At the r2SCAN+rVV10 level, a freestanding HfO2 membrane with (100) faces and 6 cation layers, derived from the polar oIII polymorph (Pca2_1) (polar axis c, 1×2 cell, bare, doped with 1 La for Hf and 1 interstitial H per 51 Å² cell, dopants in the second cation layer) (remark: this method missed its lab check; includes a lasting rearrangement of the host; includes a move of the H to the surface; the doped film is only metastable with the dopants in the middle) shows a dopant segregation energy (mid-film reference, negative when segregation is favored) of -0.447 eV per La.